{"compound": "gas-phase dissociative electron attachment e⁻ + iPr-fmd → (CH3)2CHNCHN⁻ + iPr", "system": "parent molecule: the neutral radical of the N,N'-diisopropylformamidinato ligand", "method": "B2GP-PLYP-D3(BJ)//ωB97X-D3(BJ)", "remark": "not checked against measurements", "thermodynamic threshold (T = 0 K) [eV]": 1.21}
{"compound": "the gas-phase dissociative electron attachment e⁻ + Nb(NtBu)Cl → NbCl + NtBu⁻", "method": "PBE0-D3(BJ)//ωB97X-D3(BJ)", "remark": "not checked against measurements", "thermodynamic threshold (T = 0 K) [eV]": 5.07}